aqueous TiF₃-OTi(OH)₃ + HF reaction (Ti–O cleavage, TiO₂ cluster model), pathway other than the lowest located, new ligand first coordinates at the metal center, 3 additional waters treated explicitly, 1 molar etchant / PBE0-D3(BJ)/SMD//B3LYP-D4 (remark: this method missed its lab check; the metal has fewer neighbors than in many solids, so may react far more easily than its film; the metal may hold too few waters; ωB97M-V's barriers on metals are below measured ones; forms with a further bridge, which can be much lower, were left out) / largest free energy barrier at 25 °C measured from the reactants or any preceding minimum 44.2 kJ/mol
wet-etch step in which HF in water breaks the Si-H bond of Si(OH)₃-H, 3 additional explicit H₂O, etchant at 1 mol L⁻¹, alternative pathway (associative) rather than the lowest found / ωB97M-V/C-PCM//B3LYP-D4 (remark: this method missed its lab check) / largest free energy barrier at 25 °C measured from the reactants or any preceding minimum 82.9 kJ/mol
Ge–H cleavage of GeH(GeH₃)F-H by OH⁻ (germanium cluster model, aqueous), 3 additional explicit H₂O, etchant at 1 mol L⁻¹, alternative pathway (associative) rather than the lowest found / ωB97M-V/C-PCM//B3LYP-D4 (remark: this method missed its lab check; rough, as a constrained structure stands in for a saddle; ωB97M-V's barriers for Ge and SiGe are far above those from measured etch rates) / largest free energy barrier at 25 °C measured from the reactants or any preceding minimum 104.8 kJ/mol
water-induced Si-C bond scission in the Si(OH)₃-CH₂SiH₃ cluster model of SiC or SiCO in aqueous solution, no further explicit waters, etchant at 1 mol/L, an alternative to the lowest path found, dissociative path / LC-ωPBE-D3(BJ)/SMD//B3LYP-D4 (remark: this method missed its lab check) / largest free energy barrier at 25 °C measured from the reactants or any preceding minimum 216.7 kJ/mol
the aqueous oxidation of the Ge-Si bond of GeH2(SiH3)-SiH3 (a cluster model of SiGe) by HO2⁻, no further explicit waters, etchant at 1 mol/L, an alternative to the lowest path found, multistep oxidation / ωB97M-V/C-PCM//B3LYP-D4 (remark: this method missed its lab check; rough, as a constrained structure stands in for a saddle; with so few waters the separated reactants lie too high, so the etchant seems too reactive; ωB97M-V's barriers for Ge and SiGe are far above those from measured etch rates) / largest free energy barrier at 25 °C measured from the reactants or any preceding minimum 36.1 kJ/mol
aqueous cleavage of the Si-O bond of Si(OH)2-O in the ring Si(OH)2O(SiH2O)4 (a cluster model of SiO2) by HF, extra explicit waters: 3, etchant: 1 M, mechanism: associative / r2SCAN-D4/SMD//B3LYP-D4 (remark: this method missed its lab check) / largest free energy barrier at 25 °C measured from the reactants or any preceding minimum 42.4 kJ/mol / log10(k_Eyring/s⁻¹) per bond at 25 °C with 1 mol/L etchant 5.4
Si–O bond cleavage in SiF₃-OGe(OH)₃ (a cluster model of SiGe oxide) by HF in aqueous solution, extra explicit waters: 3, etchant: 1 M, mechanism: associative / LC-ωPBE-D3(BJ)/SMD//B3LYP-D4 (remark: this method missed its lab check) / largest free energy barrier at 25 °C measured from the reactants or any preceding minimum 35.0 kJ/mol / log10(k_Eyring/s⁻¹) per bond at 25 °C with 1 mol/L etchant 6.7
Si–Si bond scission by OH⁻ in water for the silicon model cluster Si(SiH₃)(OH)₂–SiH₃, extra explicit waters: 3, etchant: 1 M, mechanism: associative / PBE0-D3(BJ)/SMD//B3LYP-D4 (remark: this method missed its lab check) / largest free energy barrier at 25 °C measured from the reactants or any preceding minimum 53.4 kJ/mol / log10(k_Eyring/s⁻¹) per bond at 25 °C with 1 mol/L etchant 3.4
Ge(GeH₃)₃-GeH₃ + H₂O₂ reaction in water (Ge–Ge bond oxidation, Ge cluster model), oxidation in a single elementary step, 1 molar etchant, 3 more waters included explicitly / r2SCAN-D4/SMD//B3LYP-D4 (remark: this method missed its lab check; B3LYP-D4 and ωB97M-V disagree, so the saddle may be misplaced; ωB97M-V's barriers for Ge and SiGe are far above those from measured etch rates) / largest free energy barrier at 25 °C measured from the reactants or any preceding minimum 111.9 kJ/mol / log10(k_Eyring/s⁻¹) per bond at 25 °C with 1 mol/L etchant -6.8
the aqueous cleavage of the Si-O bond of Si(OH)3-OH by water (helped by H3PO4), 3 further explicit waters, etchant at 1 mol/L, an alternative to the lowest path found, associative path / PBE0-D3(BJ)/SMD//B3LYP-D4 (remark: this method missed its lab check) / largest free energy barrier at 25 °C measured from the reactants or any preceding minimum 75.7 kJ/mol
solution-phase oxidation by HO₂⁻ of the Si–Si linkage in SiH₂(OH)–SiH₂F (a cluster mimicking silicon, with water as solvent), microsolvated by 3 additional H2O, c(etchant) = 1 mol/L, oxidation in multiple steps / LC-ωPBE-D3(BJ)/SMD//B3LYP-D4 (remark: this method missed its lab check) / largest free energy barrier at 25 °C measured from the reactants or any preceding minimum 44.3 kJ/mol / log10(k_Eyring/s⁻¹) per bond at 25 °C with 1 mol/L etchant 5.0
aqueous cleavage of the Si-C bond of Si(OH)3-CH=CH2 (a cluster model of a low-k film, as made or after a plasma) by water, direct reaction in pure water with 3 more waters included explicitly, no intermediate adduct / ωB97M-V/C-PCM//B3LYP-D4 (remark: this method missed its lab check; a lower path may exist) / largest free energy barrier at 25 °C measured from the reactants or any preceding minimum 172.7 kJ/mol / lg(k/s⁻¹) per bond from Eyring theory in pure H2O at 25 °C -17.5